Simulation summary

| Compound | Space group | System | Theory | Remark | Result |
|---|---|---|---|---|---|
| rhombohedral AlInPSb | No. 160 | under biaxial strain of +2% in the (0001) plane | SevenNet-l3i5 (machine-learned potential) | without LO-TO splitting | highest-frequency Γ mode without LO–TO splitting 410 1/cm |
| orthorhombic AlBN$_{2}$ | No. 25 | - | rev-vdW-DF2 | - | formation enthalpy -0.94 eV per atom |
| trigonal selenium | No. 154 | ε$_{biax}$ = +1.6% in the (0001) plane, all other strains zero | optB88-vdW | - | strain energy E$_{s}$ 1.288 meV per atom; average in-plane stress (tensile positive) 0.560 GPa |
| orthorhombic Ga$_{2}$AlP$_{2}$As | No. 44 | - | GGA-PBE | - | ρ$_{calc}$ 3.861 g/cc; mean nearest-neighbor separation 2.397 Å; unit-cell edge length a 3.947 Å; length of lattice vector b 11.84 Å; length of lattice vector c 5.582 Å; avg. NN distance at the Al site (4 neighbors) 2.420 Å |